{"formula": "Ra3MnO5", "sg": "I4/mcm", "xc": "r2SCAN+U", "magnetic moment [μB per atom]": 0.00}
{"formula": "Fe₄Rh₄Pt₅", "sg": "I4/m, no. 87", "xc": "r2SCAN", "field gradient Vzz (Fe) [×10²¹ V/m²]": -2.41, "field gradient's asymmetry (Fe)": 0.32, "field gradient Vzz (Rh) [×10²¹ V/m²]": -1.84, "field gradient's asymmetry (Rh)": 0.94}
{"formula": "MgPd₅Si₂", "sg": "Immm, no. 71", "xc": "r2SCAN", "absorption of a small sphere in water (400 to 700 nm) [μm²/μm³]": 19, "absorption of a small sphere in water (700 to 1350 nm) [μm²/μm³]": 4.7}
{"formula": "Sr2Au3Zn4In", "sg": "P-4m2", "xc": "r2SCAN", "reflectance (450 nm) [%]": 66, "reflectance (550 nm) [%]": 72, "reflectance (633 nm) [%]": 73, "reflectance (650 nm) [%]": 73}